formula, space group, system, method, remark, bulk modulus K [GPa], experiment
HfNbSi2, No. 47, -, PET-OMat-S (machine-learned potential), -, 142, -
CdZn, P-6m2, -, LDA, -, 61, -
Ge2CO2, No. 119, -, LDA, -, 79, -
In4Se3S, No. 156, -, PBE+D3(BJ), -, 29, -
NbMnB, No. 189, -, PET-OMat-S (machine-learned potential), -, 257, -
TaV4Si3, No. 140, -, PET-OMAD-S (machine-learned potential), -, 189, -
Al3PAs2, No. 156, constrained to the Ga3PAs2 lattice, GFN1-xTB (tight binding), -, 42, -
In2GaAlSb4, No. 156, -, PET-MAD-S 1.6 (machine-learned potential), -, 46, -
PbSn9, No. 5, -, PET-OMat-S (machine-learned potential), -, 42, -
MnFeCoNi, No. 10, -, MEAM (force field), -, 183, -
TiCu2Al, P4/mmm, -, MACE-MPA-0 (machine-learned potential), doubtful: it relaxed to a cell whose proportions differ from the given one's by over 8%, 118, -
CdZnTe2, No. 26, -, PBE, -, 39, -
Mg3ZnGe2O8, No. 166, -, rigid-ion Morse (force field), -, 173, -
zincblende CdSe, -, -, PET-OMAD-S (machine-learned potential), -, 51, CdSe (P63mc): bulk modulus 53 GPa
Si-XII, -, -, GFN1-xTB (tight binding), -, 72, "bulk modulus 108 GPa (Si-XII (r8), pressure derivative fixed at 5, compression)"
L12 Fe3Au, -, -, PBEsol, -, 186, -